Computed values

Rh(C₃H₄N₂)(OH)(H₂O)₄²⁺ (aq), octahedral, singlet, ligand bound by 1 ring N, protonated at ring N; ligand, in any protonation state: imidazole; B3LYP-D4/C-PCM with 12 explicit outer waters; average distance from rhodium to the nitrogen donor in the ligand's ring: 1.991 Å; average Rh–O distance to the hydroxo ligands: 2.016 Å; mean Rh–O(water) bond distance: 2.077 Å; number of H-bonds donated by the solute to the outer waters: 8; number of H-bonds accepted from outer-shell waters: 4